DFT results

| crystal | space group | system | theory | remark | result | expt. |
|---|---|---|---|---|---|---|
| Hf3Co2Ga4 | P3 | neutral Ga-on-Hf antisite, 27-atom cell, from the pure elements | DFT (LDA) | doubtful: it includes the strain energy of another functional's geometry | E_form 1.8 eV | - |
| Li2PbGeCl6 | R3 | - | DFT-r2SCAN | - | ΔEf -1.5 eV/atom | - |
| Cs2MgCrH6 | P-3m1 | - | DFT (LDA) | doubtful: the gap is so narrow that the bands may be crossed or inverted | calculated bandgap 0.1 eV | - |
| B1 NpS(001) slab | - | 13.5 Å thick layer | DFT-PBEsol | - | surface energy per unit area 1.1 J/m^2 | - |
| Mg2Cd3STe4(100) slab | Imm2 | 4.5 Å thick layer | HSEsol | - | calculated bandgap 3.2 eV | - |
| HfNiSi | R-3m | - | MN15-L | - | calculated energy gap between occupied and unoccupied states 0.084 eV | - |
| BaMg2Sb2 | C2/c | substitutional Te on the Sb site (TeSb), 1 out of 16 | DFT (LDA) | doubtful: it includes the strain energy of another functional's geometry | substitutional energy 0.1 eV | - |
| Hf2VZn(110) slab | P4/mmm | 11.6 Å thick layer | DFT-PBEsol | - | work function φ 4.3 eV | - |
| Ga4Al3As7 | R3 | neutral vacancy on the Ga sublattice (VGa) (site 1 of 2), 56-atom supercell, referenced to the pure elements | DFT-r2SCAN | doubtful | E_form 4.1 eV | - |
| Ba4RhP | P-1 | - | optPBE-vdW | - | DOS near EF (about ±0.4 eV) 0.680 states/eV per atom | - |
| TiAu9(010) slab | C2/m | 8.0 Å thick layer | EAM (force field) | - | surface energy per unit area 1.0 J/m^2 | - |
| Pt2Cu5Ge | Pbam | neutral vacancy on the Ge sublattice (VGe), 32-atom supercell, referenced to the pure elements | PET-MAD-S 1.6 (machine-learned potential) | - | E_form 1.2 eV | - |
| ScSbSeTe2 | C2/m | - | r²SCAN-L | - | DOS near EF (about ±0.4 eV) 0.198 states/eV per atom | - |
| hexagonal Ga2S3 | - | substitutional B on the Ga site (BGa) (site 2 of 2), 1 out of 12 | B3LYP | - | calculated max. energy gap near EF 3.027 eV; calculated energy gap between occupied and unoccupied states 3.027 eV | undoped Ga2S3 (α, monoclinic, Cc): optical gap = 3.44 eV |
| Sn2ZnO3 | Pmmn | 2D sheet, 1L | SOGGA | - | ionization energy 5.2 eV | - |
| Mg3RhCu2In3 | P-62m | (10-10) surface, 6.6 Å film | DFT-r2SCAN | - | surface energy per unit area 0.9 J/m^2 | - |